| formula | space group | system | theory | remark | result |
|---|---|---|---|---|---|
| 2×1-reconstructed clean Si(001) | - | reaction Si2H6(g) → Si2H5* + H* (dissociative adsorption) at neighbouring atoms of two dimers in one row (bare Si and bare Si), surface supercell of 2.36 nm² | RPBE//r²SCAN+rVV10 | r2SCAN+rVV10 missed its lab check on barriers | activation barrier (from the adsorbed state) 0.11 eV; transition-state energy (relative to the separated reactants) 0.25 eV; reverse barrier 1.64 eV; overall barrier (largest rise from any state to a later one) 0.25 eV |
| a-SiO$_{2}$ | - | one CO molecule, at one cell's bottleneck, in a ring of 8 Si and 8 O atoms, centred 2.08 Å from the nearest atom of the undisturbed glass, closest contact O to O 2.57 Å, at the transition state | r²SCAN+rVV10 | a learned potential made the glass | Bader charge of the molecule -0.02 e; bond length in the molecule 1.138 Å; largest displacement of an atom of the glass 0.53 Å; strain energy of the glass 0.49 eV |
| the reaction 1/3 [MoF5]3(g) + 5 HCOOH(g) → Mo(s) + 5 CO2(g) + 5/2 H2(g) + 5 HF(g) | - | - | ωB97M(2) with measured sublimation enthalpies | the same calculation in ωB97M-V missed its lab check | reaction enthalpy at 298 K -0.29 eV |
| cubic Al3 Li1 | Pm$\bar{3}$m | Al-site vacancy (V$_\text{Al}$) | PBEsol + dilute-defect thermodynamics with r²SCAN vibrations | the same calculation in r2SCAN missed its lab check on diffusion in compounds | log10 of the equilibrium concentration per lattice site at 400 °C (stoichiometric crystal) -7.4; log10 of the equilibrium concentration per lattice site at 400 °C (0.2 at.% excess Al) -7.4; log10 of the equilibrium concentration per lattice site at 400 °C (0.2 at.% excess Li) -7.4 |
| shorted MIM capacitor with a wurtzite Al$_{0.67}$Sc$_{0.33}$N(0001) dielectric and Pt(111) electrodes | - | 8 cation planes thick, ordered alloy with zigzag chains of the rarer cation, fcc Pt strained to fit the film, abrupt single-domain model, with 2/3 N added for each outermost cation at its top interface, polarized toward the top interface | RPBE on r²SCAN+rVV10 geometries | not checked against measurements; includes any change in the interface's reconstruction | energy change from the stoichiometric interface (relative to N2 at 0 K, uncorrected) 1.15 eV per N added |
| p(2×2)-O/Ir(111) (0.25 ML, fcc hollow) | - | Ga atom (in C2H5Ga; bonded to C, and to O and 2 Ir of the surface) of reacted GaEt3 (split into C2H5Ga (on Ir and O), C2H5 (on O) and C2H5 (on Ir)), coverage 0.98 × 10¹⁴ cm⁻² | r²SCAN+rVV10 | other products may be lower | bond length Ga-C 1.96 Å; bond length Ga-O (to the surface) 1.94 Å; shortest bond length Ga-Ir (to the surface) 2.50 Å; longest bond length Ga-Ir (to the surface) 2.53 Å; height above the adsorbate-free surface's top heavy atom 0.8 Å |
| zinc-blende GaAs | F-43m | Bi on As's site, neutral, 1e20 defects/cm³ | HSE06 (partly with r²SCAN force constants) + T-matrix and Boltzmann transport | the same calculation in r2SCAN missed its lab check | lattice thermal conductivity at 200 K 35.4 W/(m K); lattice thermal conductivity at 400 K 20.2 W/(m K); lattice thermal conductivity at 600 K 14.1 W/(m K) |
| amorphous multicomponent oxide with In, Ga and Zn cations in a mole ratio of 1:1:2 | - | O atom (neighbours Zn at 2.06 Å (which has 5 O), In at 2.11 Å (4 O), In at 2.14 Å (5 O), Ga at 2.20 Å (5 O); 2.65 Å from the defect) at an O vacancy (charge +1; the missing O was bonded to 1 In, 1 Ga and 2 Zn; nearest metals Zn at 1.8 Å, In at 2.0 Å, Zn at 2.3 Å, Ga at 2.5 Å and Zn at 3.2 Å) | LAK on r²SCAN geometries | not checked against measurements; a learned potential made the glass; it may ionize in a larger cell; this form is never the stable one in HSE06 | isotropic ¹⁷O hyperfine coupling -81.0 MHz; principal ¹⁷O hyperfine value (smallest in size) -68.0 MHz; principal ¹⁷O hyperfine value (middle in size) -69.0 MHz; principal ¹⁷O hyperfine value (largest in size) -107 MHz |
| amorphous multicomponent oxide with In, Ga and Zn cations in a mole ratio of 5:1:6 | - | O atom (bonded to 1 In and 3 Zn; 3.14 Å from the defect) at interstitial H (charge -1; as H on metal; nearest metals In at 1.8 Å, Zn at 2.2 Å, Zn at 2.5 Å, Zn at 3.2 Å and In at 3.3 Å) | DFT (r2SCAN) | such values missed their lab check; a learned potential made the glass; usually not the lowest form at this charge | quadrupole coupling C_Q of ¹⁷O 3.50 MHz; field-gradient asymmetry η 0.15 |
| wurtzite-structure AlN alloyed with La at 16.7% cation-site occupancy, La atoms filling entire columns along c | - | stress: 0, cell: Al$_{40}$La$_{8}$N$_{48}$, polarization reversal path: lowest found without constraints, formula units switched: 48 | HSE06 on r²SCAN+rVV10 geometries | - | theoretical band gap (at the transition state) 3.50 eV |
| a free-standing (110) film of 3 cation layers cut from rock salt (Fm-3m) MgO | - | bare | HSE06 on r²SCAN+rVV10 geometries | not checked against measurements; the k-mesh can miss a band edge | electron affinity (from the bulk band edge, mean of both faces) -1.18 eV |
| amorphous multicomponent oxide with In, Ga and Zn cations in a mole ratio of 1:1:4 | - | In atom (bonded to 5 O; 3.00 Å from the defect) at interstitial H (charge +1; as a hydroxyl; nearest metals Zn at 2.4 Å, Ga at 2.5 Å, Zn at 2.7 Å, Zn at 2.7 Å and Zn at 2.7 Å) | DFT (r2SCAN) | not checked against measurements; a learned potential made the glass; includes a lasting rearrangement of the glass; without the cell's charged background, about 0.2 eV higher per unit of positive charge; with the core hole its sign may differ | initial-state In 1s binding-energy shift (relative to its element's mean in the defect-free film) -0.17 eV; initial-state In 1s binding-energy shift (relative to the same atom without the defect) 0.07 eV |